Simulation summary

(Mg, Zr) co-doped layered hexagonal AlN with 8.33% Mg and 8.33% Zr on the cation sites, layers held flat, in-plane lattice fixed to that of wurtzite (0001) at -3% biaxial strain, one Al40Mg4Zr4N48 special quasirandom structure / DFT-PBEsol (remark: the same calculation in HSE06 missed its lab check) / theoretical bandgap (counting any defect levels) 1.75 eV
gaseous GaCl2(hmds), name: (bis(trimethylsilyl)amido)dichlorogallium / binary-encounter-Bethe (BEB) theory on G0W0 levels//ωB97X-D3(BJ) (remark: not checked against measurements) / σ_ion (total, electron impact, 10 eV) 0.0768 Å² / σ_ion (total, electron impact, 12 eV) 0.804 Å² / σ_ion (total, electron impact, 15 eV) 4.69 Å² / σ_ion (total, electron impact, 20 eV) 13.7 Å² / σ_ion (total, electron impact, 30 eV) 25.8 Å² / σ_ion (total, electron impact, 50 eV) 35.1 Å²
α-cristobalite SiO2(101) slab bearing 4.9 single silanols (≡Si-OH) per square nanometer of surface, band of the bend of OH bonded to Si (mixed with the bend of OH bonded to Ge; the higher in wavenumber of 2 such; one mode per cell) at the reacting site before the step Ge-O-H* + HfCl4 → Ge-O-HfCl3* + HCl (earlier: GeCl4 binds at O-H and loses Cl as HCl, then H2O replaces the grafted group's Cl with OH, releasing HCl (three times)), 1.6 nm² surface cell / r²SCAN+rVV10 (remark: such values missed their lab check in r2SCAN+rVV10) / ω_harm 1053 cm⁻¹ / harmonic wavenumber after deuteration (H → D) 795 cm⁻¹
step HCOOH* → CHOH* + O* on TMM-precovered Ru(0001) (2.9 TMM/nm²), 1.02 nm² cell, tmm: trimethylenemethane / rev-vdW-DF2 (remark: this method missed its lab check on clean surfaces' barriers; the barrier may be too high, as the path starts above the reactants' lowest state) / reaction barrier measured from the adsorbed reactant 1.09 eV / ETS − E(gas-phase reactant) 0.57 eV / ΔEa,app (covered − clean), with gas-phase reference states 0.82 eV
Li/Al co-doped rocksalt ZnO with 8.33% Li and 8.33% Al on the cation sites, zero pressure, one Zn40Li4Al4O48 SQS / HSE06 on r²SCAN+rVV10 geometries (remark: the same calculation in r2SCAN+rVV10 missed its lab check) / ΔE vs. wurtzite (B4) 179.0 meV per formula unit
Si (Fd-3m), undissociated screw dislocation with interstitial Na at its core,, Burgers vector 1/2⟨110⟩, line along ⟨110⟩, core structure: glide set, reconstructed with a double period, one defect per 15.4 Å of line / DFT (r2SCAN) (remark: this method missed its lab check; the clean core has a lower form, which was corrected for) / defect–dislocation interaction energy at defect charge q = +1, with attraction counted as positive 1.37 eV
baddeleyite-type HfO2, zirconium replacing hafnium adjacent to a copper interstitial, charge 0, spin 1/2, about C1 symmetry, nucleus: O with 1 Cu at 1.95 Å and 3 Hf at 2.11 to 2.17 Å, 4.03 Å from the atom with the most spin / PBEsol on HSE06 geometries (remark: this charge is never the stable one) / ¹⁷O isotropic hyperfine coupling constant -22.1 MHz / A_dip(¹⁷O) (A∥ = A_iso + 2A_dip) -9.59 MHz / CQ(¹⁷O) -2.29 MHz / Voronoi spin population of the atom 0.061 electrons
antipolar orthorhombic (Pbca) ZrO2 with Mg on 6.25% of the cation sites and Nb on 12.5% of the cation sites, stress-free, one quasi-random Zr26Nb4Mg2O64 cell / DFT-PBEsol (remark: not checked against measurements) / min(apc, bpc, cpc) 4.994 Å / middle pseudocubic lattice parameter 5.051 Å / longest pseudocubic lattice parameter 5.222 Å
the aqueous cleavage of the Si-O bond of Si(OH)2F-OSiH3 (a cluster model of SiO2) by OH⁻, 6 further explicit waters, etchant at 1 mol/L, associative path / ωB97M-V/C-PCM//B3LYP-D4 (remark: this method missed its lab check; the change with temperature is unreliable) / log10 of the per-bond transition state theory rate in s⁻¹ at 80 °C in 1 M etchant 4.2
HfO2/SiO2 on Si(001), O atom (bonded to 2 Si at 1.60 to 1.61 Å with an angle of 135°; 4.0 Å from the defect's centre; 2.3 Å into the amorphous SiO2 from the SiO2/HfO2 interface nearest the channel's lower face) at an O vacancy (charge 0; 2.5 Å into the amorphous SiO2 from the Si/SiO2 interface at the channel's lower face) in a stack / PBEsol ΔSCF on HSE06 geometries (remark: atoms' shifts narrowly missed their lab check; one small model of the interface; atoms move off their sites) / O 1s BE shift vs. the mean BE inside defect-free a-SiO2 on the channel's top surface 0.12 eV / initial-state effect on the O 1s core-level shift relative to the mean O 1s line of pristine amorphous SiO2 on the channel's upper face 0.06 eV / final-state (core-hole screening) term of the O 1s binding-energy shift relative to the average line in the amorphous SiO2 on the channel's top face without the defect 0.06 eV
Mn substituting for Si at the coincidence interface of Si-terminated CoSi2(111) with N-terminated wurtzite AlN(000-1), one solute atom per 1.10 nm², matched at 9:13 surface cells, rotated by 13.9°, AlN strained by 0.7% and 0.7% / RPBE (remark: not checked against measurements; an idealized interface, with no sites tried inside the AlN) / segregation energy at the most stable site, relative to a substitutional site in bulk CoSi2 (negative = favorable segregation) -0.73 eV
COH* → CO* + H* on Al/Ru-terminated RuAl(110) / harmonic transition-state theory on optB88-vdW//rev-vdW-DF2 (remark: the same calculation in rev-vdW-DF2 missed its lab check on barriers) / log10(k1/s⁻¹), forward step, T = 200 °C 5.4 / log10(k1/s⁻¹), forward step, T = 300 °C 6.8 / log10(k1/s⁻¹), forward step, T = 400 °C 7.7 / log10 of the site-normalized backward rate constant in s⁻¹ at unit coverages, 300 °C -4.7
bare Cu(111), Sb atom (bonded to 3 Cu of the surface) of reacted SbBr3 (split into Sb (on Cu) and 3 × Br (on Cu)), coverage 1.14 per nm² / r²SCAN+rVV10 (remark: other products may be lower) / minimum Sb–Cu bond distance to the substrate 2.49 Å / Sb-Cu bond length to surface (max) 2.55 Å / height z (z = 0 at the top heavy atom of the adsorbate-free surface) 2.0 Å
one HCl molecule on free-standing monolayer h-BN with a triangular 16-atom hole (ten B and six N) whose 12 rim atoms are replaced by O, side-asymmetric relaxed defect, upper side defined by convention / r²SCAN+rVV10 / zero-point vibrational energy (ZPVE) correction at the penetration transition state, referenced to the free gas 0.042 eV
amorphous InGaZnO4, H atom (neighbours Ga at 1.52 Å (which has 3 O); nearest O at 2.32 and 2.63 Å) at an O vacancy holding one H (charge -1; as H on metal; the missing O was bonded to 1 In, 1 Ga and 1 Zn; nearest metals Zn at 1.7 Å, In at 1.9 Å, Ga at 2.3 Å, Ga at 2.6 Å and Ga at 3.1 Å) / DFT (r2SCAN) (remark: such values missed their lab check, which had only other elements; a learned potential made the glass; it may ionize in a larger cell; metals trap two of the electrons, and in HSE06 such forms are almost never as stable as charge +1) / nuclear quadrupole coupling constant C_Q of ²H 0.083 MHz / quadrupole asymmetry parameter η 0.05
gaseous Ge(SMe)4, name: tetrakis(methanethiolato)germane / binary-encounter-Bethe (BEB) theory on G0W0 levels//ωB97X-D3(BJ) (remark: not checked against measurements) / electron energy at the ionization cross section maximum 63 eV
amorphous In-Ga mixed oxide with a molar In-to-Ga ratio of 3:1, O atom (bonded to 4 In; 3.70 Å from the defect) at an O vacancy holding one H (charge +1; as H on metal; the missing O was bonded to 3 In and 1 Ga; nearest metals In at 2.1 Å, Ga at 2.2 Å, In at 2.2 Å, In at 2.5 Å and In at 3.4 Å) / DFT (r2SCAN) (remark: such values missed their lab check; a learned potential made the glass) / ¹⁷O quadrupole coupling constant (C_Q) -1.84 MHz / quadrupole asymmetry parameter η 0.66
gas-phase reaction Sn(N(CH3)2)4 + OH → Sn(CH3NCH2)(N(CH3)2)3 + H2O / PBE0-D3(BJ)//ωB97X-D3(BJ) / enthalpy change of the reaction at 298 K -116.3 kJ mol⁻¹
aqueous cleavage of the Sn-O bond of Sn(OH)3-OIn(OH)2(H2O) (a cluster model of an oxide of In, Ga, Zn or Sn, such as IGZO or ITO) by H2O2 (keeping its O-O bond), 3 additional explicit water molecules, 1 M etchant, pathway in which the metal first binds the incoming group / r²SCAN-D4/SMD//B3LYP-D4 (remark: this method missed its lab check; the change with temperature is unreliable; the metal has fewer neighbors than in many solids, so may react far more easily than its film; the metal may hold too few waters; ωB97M-V's barriers on metals are below measured ones; forms with a further bridge, which can be much lower, were left out) / log10 of the per-bond transition state theory rate in s⁻¹ at 80 °C in 1 M etchant 5.1
N dangling bond (backed by three Ga) near the interface of Al2O3 on GaN(0001), 1.1 Å into the GaN from interface 2, the N face, (000-1), of GaN against Al2O3, total charge 0, reaction: N• + H2 → N-H + H / hybrid DFT (HSE06) (remark: one path at one site in one model; the dangling bond's spin starts on another atom; not checked against measurements) / ΔE of reaction, isolated reactants to isolated products -0.29 eV
a shorted capacitor of polar (Pca21) Hf0.5Zr0.5O2 (001) between Ti-ended TiN(111) electrodes, 8 cation planes thick, ordered alloy, rock-salt TiN strained to fit the film, abrupt single-domain model, polarization counted from cubic fluorite, with W in place of the metal of the electrode's first plane at its top interface, polarized away from the top interface, at the interface that the polarization points away from / r²SCAN+rVV10 (remark: not checked against measurements; the film became distorted at an interface) / areal density of O(film)–W(electrode) contacts 22.7 per nm² / length of the shortest contact between oxygen in the film and tungsten in the electrode 2.10 Å / average O(film)–W(electrode) contact distance 2.18 Å / areal density of Zr(film)–W(electrode) contacts 15.1 per nm² / length of the shortest contact between zirconium in the film and tungsten in the electrode 2.79 Å / average Zr(film)–W(electrode) contact distance 3.30 Å
zincblende InP (F-43m), silicon replacing phosphorus, charge 0, spin 1/2, about Cs symmetry, nucleus: In with 1 Si at 2.55 Å and 3 P at 2.57 Å, 2.55 Å from the atom with the most spin / hybrid DFT (HSE06) (remark: sensitive to the k-mesh; rough, as it's sensitive to the k-mesh; the isotropic part lacks core polarization) / isotropic hyperfine coupling constant a_iso for ¹¹⁵In -81.5 MHz / b(¹¹⁵In) (A∥ = a + 2b) -1.29 MHz
α-Al2O3, cobalt interstitial, defect charge +1, spin magnetic moment 2 μB / hybrid DFT (HSE06) / Co–O distance to the 6 nearest O neighbors 2.04 Å / radial force constant kr between Co and each of its 6 nearest O neighbours 7.7 eV/Å² / Co–Al distance to the 2 nearest Al neighbors 2.18 Å / radial force constant kr between Co and each of its 2 nearest Al neighbours 9.5 eV/Å²
TiSi2 (Cmcm), tungsten diffusing interstitially, axes a < c < b / DFT (r2SCAN) / Bader charge of W in the lowest-energy configuration -1.18 e / local magnetic moment on W in the most stable configuration 0 Bohr magnetons / ground-state relaxation volume 34.4 Å3 / closest W-Si contact in the lowest-energy structure 2.28 Å / closest W-Ti contact in the lowest-energy structure 2.66 Å